| Compound | Symmetry | Theory | Result |
|---|---|---|---|
| strontium nickel fluoride SrNiF5 | C2/c | HSE06 | sizes of the largest moments within atomic spheres (Ni) 0.85 μB |
| strontium cobalt fluoride SrCoF6 | R-3 | HSE06 | sizes of the largest moments within atomic spheres (Co) 0.92 μB |
| indium uranium iodide InUI6 | R-3 | HSE06 | sizes of the largest moments within atomic spheres (U) 2.82 μB |
| PbCoS2O8 | C2/m | HSE06 | sizes of the largest moments within atomic spheres (Co) 2.65 μB |
| Nb3Te4Se2 | P3m1 | HSE06 | sizes of the largest moments within atomic spheres (Nb) 0.67 μB |
| thallium chromium tungsten oxide TlCrWO6 | P312 | HSE06 | sizes of the largest moments within atomic spheres (Cr) 2.43 μB |
| RbK2C2O6 | R-3m | HSE06 | sizes of the largest moments within atomic spheres (O) 0.11 μB |
| strontium bismuth nickel oxide Sr2BiNiO6 | P21/c | HSE06 | sizes of the largest moments within atomic spheres (Ni) 1.00 μB |
| strontium iron oxide Sr3Fe2O6 | R-3c | HSE06 | sizes of the largest moments within atomic spheres (Fe) 4.02 μB; sizes of the largest moments within atomic spheres (O) 0.23 μB |
| Cs2SrCoF6 | Fm-3m | HSE06 | sizes of the largest moments within atomic spheres (Co) 2.68 μB |
| magnesium manganese chloride Mg5MnCl12 | C2/m | HSE06 | sizes of the largest moments within atomic spheres (Mn) 4.50 μB |
| sodium thallium chromium fluoride NaTl2CrF6 | Fm-3m | HSE06 | sizes of the largest moments within atomic spheres (Cr) 2.44 μB |
| Nb4Ta4Mn4MgO24 | P1 | HSE06 | sizes of the largest moments within atomic spheres (Mn) 4.24 μB |
| magnesium iron oxide Mg2FeO3 | P-1 | HSE06 | sizes of the largest moments within atomic spheres (Fe) 3.46 μB |
| cobalt palladium platinum oxide CoPdPt2O6 | Cmmm | HSE06 | sizes of the largest moments within atomic spheres (Co) 2.68 μB |
| Ra4NiRe2O12 | R-3m | HSE06 | sizes of the largest moments within atomic spheres (Ni) 1.76 μB |
| rubidium manganese indium iodide Rb2MnInI6 | P-1 | HSE06 | sizes of the largest moments within atomic spheres (Mn) 4.55 μB; sizes of the largest moments within atomic spheres (In) 0.16 μB |
| AlMoF6 | Fm-3m | HSE06 | sizes of the largest moments within atomic spheres (Mo) 1.76 μB |
| Ni4CuLa5Sr5O20 | P1 | HSE06 | sizes of the largest moments within atomic spheres (Ni) 1.37 μB; sizes of the largest moments within atomic spheres (Cu) 0.96 μB; sizes of the largest moments within atomic spheres (O) 0.18 μB |
| rubidium iridium fluoride Rb4IrF10 | I4/m | HSE06 | sizes of the largest moments within atomic spheres (F) 0.28 μB; sizes of the largest moments within atomic spheres (Ir) 0.25 μB |
| calcium chromium fluoride CaCr2F10 | C2 | HSE06 | sizes of the largest moments within atomic spheres (Cr) 1.57 μB |
| magnesium indium vanadium fluoride MgIn2VF6 | Fm-3m | HSE06 | sizes of the largest moments within atomic spheres (V) 2.30 μB |
| Li2USnCl8 | P-1 | HSE06 | sizes of the largest moments within atomic spheres (U) 1.87 μB |
| FeRu2(CO)6Cl6·8H2O | P-1 | HSE06 | sizes of the largest moments within atomic spheres (Fe) 3.52 μB |
| NiCa2PoO6 | P21/c | HSE06 | sizes of the largest moments within atomic spheres (Ni) 1.70 μB |
| Fe3(PO4)2(OH)2 | P21/c | HSE06 | sizes of the largest moments within atomic spheres (Fe) 4.02 μB |
| MnNaAs2O7 | C2 | HSE06 | sizes of the largest moments within atomic spheres (Mn) 3.34 μB |
| Rb3CuMg2Cl9 | C2/m | HSE06 | sizes of the largest moments within atomic spheres (Cu) 0.71 μB |
| strontium cobalt neptunium oxide Sr2CoNpO6 | P21/c | HSE06 | sizes of the largest moments within atomic spheres (Co) 2.60 μB; sizes of the largest moments within atomic spheres (Np) 1.15 μB |
| Cs2UTeI5 | I4mm | HSE06 | sizes of the largest moments within atomic spheres (U) 1.66 μB; sizes of the largest moments within atomic spheres (Te) 0.23 μB |
| strontium cobalt oxide Sr6Co4O13 | C2/m | HSE06 | sizes of the largest moments within atomic spheres (Co) 2.94 μB; sizes of the largest moments within atomic spheres (O) 0.35 μB |
| copper chromium tungsten oxide CuCr2WO8 | Cmmm | HSE06 | sizes of the largest moments within atomic spheres (Cr) 2.03 μB; sizes of the largest moments within atomic spheres (Cu) 0.80 μB; sizes of the largest moments within atomic spheres (O) 0.44 μB |